{"formula": "La6Rh2CoPt", "sg": "R3", "case": "neutral H interstitial, 30-atom cell", "xc": "MS-PBEl", "density of states within about 0.4 eV of the Fermi energy [states/eV per atom]": 0.689}
{"formula": "Au4 Pt5", "sg": "I4/mmm, No. 139", "case": "V_Au (q = 0) center, 27-site supercell", "xc": "r²SCAN", "density of states within about 0.4 eV of the Fermi energy [states/eV per atom]": 0.966}